* interstitial Sn atom in organosilicate glass (SiCOH) with CH3:Si = 1:1, charge +1 e, most stable site in each amorphous cell, cell-averaged: r²SCAN (remark: this method missed its lab check; the glass is a bond-switching model) NN distance around Sn 2.34 Å
* OH on fluorinated α-Al2O3(0001) with a terminal F coverage of 5.1 nm⁻² and a bridging F coverage of 5.1 nm⁻², molecularly adsorbed at 0.73 per nm²: r2SCAN+rVV10 E_def,surf 0.47 eV, molecular deformation energy on adsorption 0.00 eV, adsorbate-surface interaction energy E_int at the adsorbed geometry -1.55 eV, dispersion component of the adsorption energy from the nonlocal correlation functional -0.11 eV, zero-point vibrational energy difference upon adsorption 0.10 eV, top harmonic vibrational wavenumber of the adsorbate 3688 cm^-1
* non-crystalline SiO2 bearing 4.1 fluorine atoms per nm², etch step (*O)SiF3 + HF(g) → *OH + SiF4(g) (HF breaking the last Si-O back bond; once the site has reacted with 2 HF), reacting Si initially has nearest neighbors F at 1.56, 1.57 and 1.57 Å and O at 1.60 Å and loses its bond to the one at 1.60 Å, 1.45 nm² cell: transition-state theory on HSE06-D3(BJ)//r2SCAN+rVV10 (remark: r2SCAN+rVV10 missed its lab check on barriers; one patch of a glass that a learned potential made; one site of one small amorphous model; the surface is metastable, as it has a lower form) log10 reaction rate (s⁻¹ per free site, from gas, 1 Torr, 25 °C) -11.3, log10 reaction rate (s⁻¹ per free site, from gas, 1 Torr, 250 °C) -5.6, log10 reaction rate (s⁻¹ per free site, from gas, 1 Torr, 600 °C) -2.5, log10 of the rate constant in s⁻¹ for reaction from the adsorbed state at 25 °C -7.0, log10 of the rate constant in s⁻¹ for reaction from the adsorbed state at 250 °C 0.9, log10 of the rate constant in s⁻¹ for reaction from the adsorbed state at 600 °C 5.1
* zinc-blende cadmium telluride, substitutional Cl on the Te site (Cl_{Te}): r2SCAN+rVV10 net atomic charge of Cl from Bader analysis, defect charge state +1 -0.68 e
* Cl/Rh(100) with 7.0 Cl atoms nm⁻² adsorbed on the originally clean surface, reaction HCl(g) → Cl(surface) + 1/2 H2(g), periodic surface cell, 1.15 nm² in area: RPBE//r2SCAN+rVV10 (remark: r2SCAN+rVV10 missed its lab check; r2SCAN+rVV10's magnetism here may be an artefact) average ΔE of reaction over the coverage range from zero to the present coverage -0.64 eV
* SiO2 on Si(001), Si dangling bond (backed by three Si, a model of the Pb1 centre) with P in place of the Si (charge 0; 0.6 Å into the Si from the interface; nearest its centre are P at 0.0 Å, Si at 2.3 Å and Si at 2.3 Å) in a stack: PBEsol on HSE06 geometries (remark: atoms' shifts narrowly missed their lab check; one small model of the interface) defect-induced initial-state Si 2p binding-energy shift for one atom 2.3 Å from the defect center (lower-valued of 2 site types at that distance) 0.22 eV, mean initial-state Si 2p core-level shift (CLS) in binding energy due to the defect for 2 atoms at 2.3 Å from its centre (higher in value of 2 inequivalent sets there) 0.34 eV, defect-induced initial-state O 1s binding-energy shift for one atom 3.3 Å from the defect center (lower-valued of 2 site types at that distance) -0.03 eV, mean initial-state O 1s core-level shift (CLS) in binding energy due to the defect for 2 atoms at 3.3 Å from its centre (higher in value of 2 inequivalent sets there) 0.04 eV, change in initial-state O 1s binding energy caused by the defect at one atom 3.5 Å from its centre -0.05 eV, change in O 1s binding energy on introducing the defect (initial-state model, 2-atom average at 3.7 Å from the defect centre) -0.04 eV
* amorphous In-Ga-O with In:Ga = 3:1, O atom (bonded to 3 In and 1 Ga; 2.75 Å from the defect) at interstitial H (charge +1; as a hydroxyl; nearest metals In at 2.6 Å, Ga at 2.6 Å, Ga at 2.7 Å, In at 2.9 Å and In at 2.9 Å): LAK on r2SCAN geometries (remark: such values missed their lab check; a learned potential made the glass) C_Q (e²qQ/h) of ¹⁷O 2.71 MHz
* a-SiO2/a-InGaZnO4 stack, O atom (bonded to 2 Ga at 1.81 to 1.82 Å with an angle of 151°; 1.9 Å from the defect's centre; 3.9 Å into the amorphous InGaZnO4 from the interface) at a Ga vacancy with added 2 H (charge -1; 2.4 Å into the amorphous InGaZnO4 from the interface) in a stack: HSE06 ΔSCF (remark: atoms' shifts narrowly missed their lab check; one small model of the interface; includes a wider rearrangement of the stack; atoms move off their sites) O 1s core-level shift (CLS) referenced to the same atom in the defect-free cell -1.07 eV
* monoclinic gallium oxide, substitutional Ca on the Ga site neighboring substitutional F on the O site (Ca_{Ga}–F_{O}), charge +1, spin 1/2, on the O site with 3 Ga at a mean 1.91 Å and the Ga site with 6 O at a mean 2.00 Å, about C1 symmetry, nucleus: Ga with 6 O at 1.94 to 2.08 Å, 4.4 Å from the atom with the most spin: DD-PBE0 on HSE06 geometries (remark: the isotropic part lacks core polarization) Fermi contact term for ⁶⁹Ga -8.90 MHz, Ga-69 dipolar hyperfine constant A_dip (A∥ = A_iso + 2A_dip) 0.76 MHz
* untwisted (0°) bilayer of CdCl2 atop SnSe2 with the stacking sequence AbC AbC, stacking sequence read from the bottom up, capital letters denote anions, lattice-matched by strain: r2SCAN+rVV10 (remark: not checked against measurements) d_int (distance between the layers' facing atomic planes) 3.129 Å, electrostatic potential jump from the vacuum below to the vacuum above 73.6 mV, interlayer shear phonon frequency with the layers treated as rigid 14.8 cm^-1, interlayer breathing frequency ω_LB in the rigid-layer model 28.4 cm^-1, interlayer electron transfer (bottom to top) -2.03 ×10¹² cm⁻²
* T-phase (P42/nmc) HfO2 (110) film with 6 layers of metal ions and vacuum on both sides, top and bottom surfaces each with 1 O swapped for as many NH per 26 Å², Miller indices of the 3.6 × 3.6 × 5.2 Å cell: r2SCAN+rVV10 (remark: not checked against measurements; the film left that phase as it relaxed, and what it became depends on the search) half the slab's total excess 2D stress along the 5.04 Å lattice vector (tensile positive) -0.30 N/m, excess stress per surface transverse to the 5.04 Å cell edge (positive values tensile) 2.40 N/m
* In-Ga-Zn oxide (amorphous, 2:3:1 metal atomic ratio), In atom (bonded to 5 O at 2.11 to 2.26 Å), pristine, quenched model 6: r2SCAN with semicore states (remark: such values missed their lab check, which had only other elements; a learned potential made the glass; the sign means little, as η is near 1) nuclear quadrupole interaction constant C_Q(¹¹⁵In) 179 MHz
* In-Ga-Zn oxide (amorphous, 10:1:1 metal atomic ratio), Zn atom (bonded to 5 O; to 4 O without the defect; 2.52 Å from the defect) at an O vacancy holding two H (charge +2; as one H on metal and a hydroxyl; the missing O was bonded to 3 In and 1 Ga; nearest metals Ga at 1.8 Å, In at 2.2 Å, In at 2.5 Å, In at 2.8 Å and In at 3.6 Å): LAK on r2SCAN geometries (remark: such values missed their lab check; a learned potential made the glass; includes a lasting rearrangement of the glass; the sign means little, as η is near 1) ⁶⁷Zn quadrupole coupling C_Q (eQV_zz/h) 17.6 MHz
* In-Ga-Zn oxide (amorphous, 1:3:2 metal atomic ratio), Ga atom (with a share of the trapped electrons; neighbours O at 1.89, 1.89 and 1.94 Å; nearest metal Ga at 2.39 Å; 2.52 Å from the defect) at an O vacancy (charge 0; the missing O was bonded to 3 Ga; nearest metals Ga at 1.6 Å, Ga at 2.5 Å, Zn at 2.6 Å, Ga at 2.6 Å and Ga at 3.3 Å): r²SCAN (remark: a learned potential made the glass) additional s electron count in the atom's sphere compared with its defect-free value 0.12
* a single W adatom on Ir(111) under 1.5% of biaxial tension: r2SCAN+rVV10 (remark: not checked against measurements) adatom migration barrier for hopping in the most favorable direction 0.679 eV
* cerium-doped c-SrTiO3 (Pm-3m) (Ce on 12.5% of Ti sites, 2.1×10²¹ Ce atoms per cm³), without spin-orbit coupling, periodic arrangement of neutral dopant atoms, undoped bulk r2SCAN cell dimensions: TASK on r2SCAN geometries (remark: not checked against measurements; forms that distort the whole host were lower; other states lie between the host-like edges) energy separation of filled and empty bands in the doped crystal at the calculated k-points 2.687 eV
* amorphous Si3N4 terminated with 4.3 F and 4.3 NH per nm², surface N atom (bonded to N and 2 Si; 3.3 Å below the adsorbate-free surface's top heavy atom) beside adsorbed atomic O, adsorbate coverage of 0.86 per nm²: PBEsol ΔSCF on r2SCAN+rVV10 geometries (remark: its lab check passed, but had no case like this; one small patch, and a learned potential made the glass; the surface is metastable, as it has a lower form; a bond of the surface opens) E_B(N 1s) (adsorbate-free surface E_vac = 0, calibrated to one experimental line) 404.18 eV, N 1s relative binding energy (substrate line set to zero) 1.25 eV
* bare Cu(111), F atom (in F5Mo; bonded to Mo) of the adsorbed product of the step MoF6 → MoF5* + F*, coverage 1.14 per nm²: RPBE ΔSCF on r2SCAN+rVV10 geometries (remark: its lab check passed, but had no case like this; may be in another magnetic state; the product may have lower forms) binding energy of the F 1s photoemission line (zero at the Fermi level, calibrated using one measured line) 683.29 eV
* layered hexagonal (held flat) Al0.75Sc0.25N with Hf on 6.25% of the cation sites and compensating vacancies on 2.08% of the cation sites, clamped to the wurtzite phase's (0001) plane at -2% biaxial strain, one quasi-random Al32Sc12Hf3N48 cell: PBEsol (remark: not checked against measurements) a-axis lattice parameter 3.216 Å, unit-cell edge c 4.575 Å
* In-Ga-Zn oxide (amorphous, 5:1:3 metal atomic ratio), Ga atom (bonded to 4 O; 2.62 Å from the defect) at interstitial H (charge -1; as a hydroxyl; nearest metals Zn at 2.6 Å, In at 2.6 Å, Ga at 2.6 Å, Zn at 2.6 Å and Ga at 2.7 Å): LAK on r2SCAN geometries (remark: such values missed their lab check; a learned potential made the glass; it may ionize in a larger cell; metals trap two of the electrons, and in HSE06 such forms are almost never as stable as charge +1; includes a lasting rearrangement of the glass) quadrupole interaction constant C_Q of the ⁷¹Ga nucleus 10.1 MHz
* In-Ga-Zn oxide (amorphous, 3:2:1 metal atomic ratio), O atom (bonded to 1 In, 1 Ga and 1 Zn; 3.33 Å from the defect) at an O vacancy holding one H (charge -1; as H on metal; the missing O was bonded to 1 In, 2 Ga and 1 Zn; nearest metals Ga at 1.8 Å, Ga at 2.2 Å, In at 2.5 Å, Ga at 3.0 Å and Zn at 3.2 Å): HSE06 on r2SCAN geometries (remark: such values missed their lab check; a learned potential made the glass; it may ionize in a larger cell; metals trap two of the electrons, and in HSE06 such forms are almost never as stable as charge +1; includes a lasting rearrangement of the glass; the sign means little, as η is near 1) C_Q (e²qQ/h) of ¹⁷O -4.78 MHz
* InSb (F-43m) with Si on 3.12% of the Sb sites (4.5×10²⁰ cm⁻³), periodic array of neutral dopants, at the undoped r2SCAN+rVV10 lattice, no spin-orbit coupling: HSE06 on r2SCAN geometries (remark: not checked against measurements) E_VBM − E_F 0.203 eV, conduction band minimum relative to the Fermi level 0.503 eV
* the reaction Al(C2H5)2(Cp)* → Al(C2H5)2* + (Cp)* on Al/Ni-terminated NiAl(110): optB88-vdW//rev-vdW-DF2 (remark: the same calculation in rev-vdW-DF2 missed its lab check; an adsorbate's ring lies on the surface, and has nearly left its metal; no saddle was found on the path) proposed-path barrier height above the adsorbed initial state 0.07 eV
* Li_Ti substitutional defect in amorphous Ti38B25N37, arithmetic mean over sites: r²SCAN (remark: not checked against measurements; a learned potential made the glass; some hops don't start from their lowest state; only 2 sites gave a value; sites were chosen for an easy hop of the host's atom) attractive interaction energy with a neighbouring Ti vacancy (negative if repulsive) 0.05 eV, ΔE‡ for the hop into a neighboring Ti vacancy 0.23 eV, excess activation energy of vacancy-mediated hopping over Ti's own (hop barrier difference less vacancy binding) -1.15 eV
* h-BN-like bulk Al0.67Sc0.33N (layers kept flat) with 2.08% cation-site Si and 2.08% anion-site C substitution, 0 GPa, Al31Sc16SiCN47 quasirandom supercell, single configuration: HSE06 on r2SCAN+rVV10 geometries (remark: this method missed its lab check) calculated band-gap energy (counting any defect levels) 2.5 eV
* ZrN (Fm-3m), Sb migration by the vacancy mechanism, on N's site, paired with a vacancy of N: PBEsol on r2SCAN geometries (remark: the same calculation in r2SCAN missed its lab check) activation energy for diffusion with a frozen-in vacancy concentration 3.03 eV
* wurtzite aluminum nitride, substitutional Pd on the Al site (Pd_{Al}), μ_tot(q = 0) = 3 μB, μ_tot(q = -1) = 2 μB: r2SCAN + one-dimensional multiphonon theory with HSE06 coupling (remark: other routes probably dominate; such values missed their lab check badly, and real capture can be far faster) hole capture cross-section σ_p at 300 K via direct multiphonon emission, defect charge q = -1 before capture 4.3e-22 cm²
* Ga-site vacancy close to the SiO2/GaN(1-100) interface, in GaN, 6.3 Å from interface 1, bonded to 4 N atoms: HSE06 (remark: one site in one model; a metastable level; the defect moves or rebonds away from this site; this method missed its lab check) Fermi level position above the GaN VBM where the stable charge state changes between +3 and +2 0.91 eV, E_C − E_t (+3/+2, GaN) 2.30 eV, +3/+2 CTL referenced to the VBM of amorphous SiO2 1.80 eV, trap depth below the conduction band of amorphous SiO2, +3/+2 transition 5.67 eV
* isolated Os adatom on the bare MgO(100) surface: transition-state theory on PBEsol with r2SCAN+rVV10's prefactor (remark: the same calculation in r2SCAN+rVV10 missed its lab check on barriers; assumes that the spin changes freely along the path; functionals disagree on its spin) Γ_hop per path in the easiest direction at 25 °C 8.9 s⁻¹, Γ_hop per path in the easiest direction at 100 °C 1400 s⁻¹, Γ_hop per path in the easiest direction at 250 °C 430000 s⁻¹, Γ_hop per path in the easiest direction at 400 °C 1e+07 s⁻¹
* diamond (carbon), monovacancy neighboring a monovacancy (V_{C}–V_{C}), μ_tot(q = +1) = 1 μB, μ_tot(q = 0) = 2 μB: DD-r2SCAN (remark: the spin is unsure; such values missed their lab check) full width at half maximum of the emission band at 0 K for electron capture at charge +1 0.23 eV, free-to-bound emission linewidth at 0 K (hole capture in charge state 0) 0.20 eV
* O on B's site beside O on N's site in free-standing monolayer h-BN: rev-vdW-DF2 ground-state charge for electron chemical potential at midgap 0.00 e
* anatase titanium dioxide, substitutional Ni on the Ti site (Ni_{Ti}), μ_tot(q = +1) = 1 μB, μ_tot(q = 0) = 0 μB: r2SCAN + one-dimensional multiphonon theory with HSE06 coupling (remark: the same atoms are lower as another defect; other routes probably dominate; such values missed their lab check badly, and real capture can be far faster) electron trapping cross-section at 300 K, direct multiphonon mechanism, trap charge +1 before capture 2.4e-21 cm²